Simulation summary

HSE06 on r2SCAN geometries run on a-InZnO (In:Zn = 1:2), O atom (bonded to 1 In and 3 Zn; 3.08 Å from the defect) at interstitial H (charge -1; as H on metal; nearest metals Zn at 1.8 Å, In at 1.9 Å, In at 2.3 Å, Zn at 2.8 Å and Zn at 3.2 Å) (remark: such values missed their lab check; a learned potential made the glass; usually not the lowest form at this charge; includes a lasting rearrangement of the glass) finished: ¹⁷O quadrupolar coupling constant C_Q = -1.62 MHz
r2SCAN with semicore states run on a-In–Ga–Zn–O with cation ratio In:Ga:Zn = 5:1:6, O atom (bonded to 3 In at 2.07 to 2.16 Å), defect-free, quenched sample 6 (remark: such values missed their lab check; a learned potential made the glass) finished: ¹⁷O quadrupolar coupling constant C_Q = 2.78 MHz
DFT-r2SCAN run on a-In–Ga–Zn–O with cation ratio In:Ga:Zn = 2:1:2, O atom (of a hydroxyl; neighbours Zn at 1.99 Å (which has 4 O), Ga at 2.05 Å (6 O), Zn at 2.08 Å (5 O); H at 0.969 Å; 0.97 Å from the defect) at interstitial H (charge +1; as a hydroxyl; nearest metals Zn at 2.3 Å, Ga at 2.5 Å, Zn at 2.5 Å, In at 2.7 Å and Ga at 2.9 Å) (remark: such values missed their lab check; a learned potential made the glass) finished: ¹⁷O quadrupolar coupling constant C_Q = -6.80 MHz, quadrupolar asymmetry parameter η_Q = 0.68
r2SCAN with semicore states run on amorphous In-Ga-Zn oxide (In:Ga:Zn = 1:3:2), O atom (bonded to 1 Ga and 2 Zn at 1.83 to 1.92 Å), defect-free, quenched sample 6 (remark: such values missed their lab check; a learned potential made the glass) finished: ¹⁷O quadrupolar coupling constant C_Q = 4.29 MHz
DFT-r2SCAN run on a-GaZnO (Ga:Zn = 2:1), O atom (bonded to 3 Ga; 2.90 Å from the defect) at interstitial H (charge -1; as H on metal; nearest metals Ga at 1.5 Å, Ga at 2.5 Å, Ga at 2.8 Å, Ga at 3.0 Å and Ga at 3.1 Å) (remark: such values missed their lab check; a learned potential made the glass; usually not the lowest form at this charge) finished: ¹⁷O quadrupolar coupling constant C_Q = 5.41 MHz, quadrupolar asymmetry parameter η_Q = 0.10
LAK on r2SCAN geometries run on a-InGaO (In:Ga = 1:2), O atom (bonded to 1 In and 3 Ga at 1.86 to 2.39 Å), defect-free, quenched sample 7 (remark: such values missed their lab check; a learned potential made the glass) finished: ¹⁷O quadrupolar coupling constant C_Q = 3.65 MHz
DFT-r2SCAN run on a-GaZnO (Ga:Zn = 1:5), O atom (bonded to 4 Zn; 3.90 Å from the defect) at interstitial H (charge -1; as H on metal; nearest metals Zn at 1.6 Å, Zn at 1.7 Å, Zn at 3.1 Å, Zn at 3.5 Å and Ga at 3.5 Å) (remark: such values missed their lab check; a learned potential made the glass; usually not the lowest form at this charge; includes a lasting rearrangement of the glass) finished: ¹⁷O quadrupolar coupling constant C_Q = -2.05 MHz, quadrupolar asymmetry parameter η_Q = 0.66
LAK on r2SCAN geometries run on a-InGaO (In:Ga = 1:1), O atom (bonded to 2 In and 1 Ga at 1.84 to 2.17 Å), defect-free, quenched sample 5 (remark: such values missed their lab check; a learned potential made the glass) finished: ¹⁷O quadrupolar coupling constant C_Q = 5.77 MHz
LAK on r2SCAN geometries run on a-InZnO (In:Zn = 2:1), O atom (bonded to 3 In; 2.82 Å from the defect) at an O vacancy (charge +2; the missing O was bonded to 3 In and 1 Zn; nearest metals In at 2.3 Å, Zn at 2.4 Å, In at 2.7 Å, In at 2.8 Å and In at 3.0 Å) (remark: such values missed their lab check; a learned potential made the glass; includes a lasting rearrangement of the glass) finished: ¹⁷O quadrupolar coupling constant C_Q = 3.90 MHz
r2SCAN with semicore states run on amorphous In-Ga-Zn oxide (In:Ga:Zn = 2:3:1), O atom (bonded to 2 In and 2 Ga at 1.86 to 2.47 Å), defect-free, quenched sample 8 (remark: such values missed their lab check; a learned potential made the glass) finished: ¹⁷O quadrupolar coupling constant C_Q = -3.09 MHz
DFT-r2SCAN run on amorphous In2O3, O atom (bonded to 4 In; 2.98 Å from the defect) at an O vacancy (charge 0; the missing O was bonded to 4 In; nearest metals In at 1.9 Å, In at 2.1 Å, In at 2.3 Å, In at 2.8 Å and In at 3.9 Å) (remark: such values missed their lab check; a learned potential made the glass; the structure isn't a minimum in HSE06; it may ionize in a larger cell) finished: ¹⁷O quadrupolar coupling constant C_Q = 4.97 MHz, quadrupolar asymmetry parameter η_Q = 0.51
DFT-r2SCAN run on amorphous In-Ga oxide (In:Ga = 2:1), O atom (bonded to 2 In and 2 Ga; 3.74 Å from the defect) at an O vacancy holding one H (charge -1; as H on metal; the missing O was bonded to 1 In and 2 Ga; nearest metals Ga at 1.8 Å, Ga at 2.0 Å, In at 2.4 Å, Ga at 2.8 Å and In at 3.1 Å) (remark: such values missed their lab check; a learned potential made the glass; it may ionize in a larger cell; metals trap two of the electrons, and in HSE06 such forms are almost never as stable as charge +1; the sign means little, as η is near 1) finished: ¹⁷O quadrupolar coupling constant C_Q = -1.53 MHz, quadrupolar asymmetry parameter η_Q = 0.94